DFT results

Calculations on Zn2TeS (I-42d) with r²SCAN yield a shear modulus of 30 GPa and a Young's modulus of 78 GPa. Calculations on orthorhombic CrScC2 (Pmmn, No. 59) with r²SCAN, for the best-conducting or the mean polarisation (remark: above a zero of ε1 at 0.44 eV that is too damped to count) yield an energy of the lowest plasmon for the best-conducting or the mean polarisation of 10.96 eV. With r²SCAN+rVV10, we obtain for cubic Mo2Ta (Fd-3m, No. 227) a shear modulus of 62 GPa and a Young's modulus of 172 GPa. With an independent-particle absorption spectrum (r²SCAN, shifted to G0W0's gap), we obtain for double perovskite WMgSr2O6 (I4/m, No. 87) (gap: G0W0, wavelength: 365, thickness: 500) a theoretical height of the onset of absorption above the band gap of 0.21 eV, a refractive index at 365 nm of 2.13 and a birefringence at 365 nm of 0.007.